Computed values

1. reaction intermediate for Si–O bond cleavage by OH⁻ in the SiO$_{2}$ cluster model Si(OH)$_{3}$-OSi(OH)$_{2}$F in aqueous solution, 3 further explicit waters, etchant at 1 mol/L, associative path; at this point: adduct: B3LYP-D4/C-PCM Si-O distance (bond to the leaving group) 1.755 Å
2. the second transition state in the aqueous cleavage of the Si-O bond of Si(C6H5)(OH)2-OSiH3 (a cluster model of a low-k film or a silane's monolayer) by HF2⁻, 3 further explicit waters, etchant at 1 mol/L, associative path; at this point: H transfer: B3LYP-D4/C-PCM Si-O distance (bond to the leaving group) 1.871 Å, magnitude of the imaginary frequency 87 cm-1
3. fourth transition state in the aqueous cleavage of the Si-O bond of Si(CH3)2(OH)-OH (a cluster model of a low-k organosilicate) by water, 3 further explicit waters, in pure water, associative path; at this point: Si-O breaks and 3 H transfers: B3LYP-D4/C-PCM Si-O distance (bond to the leaving group) 1.853 Å, magnitude of the imaginary frequency 290 cm-1
4. second TS in the aqueous Si-O bond-breaking reaction between H$_{3}$PO$_{4}$ and the Si(OH)$_{2}$F-OSiH$_{3}$ cluster model of SiO$_{2}$, 1 further explicit water, etchant at 1 mol/L, associative path; at this point: H transfer: B3LYP-D4/C-PCM Si-O distance (bond to the leaving group) 1.817 Å, magnitude of the imaginary frequency 484 cm-1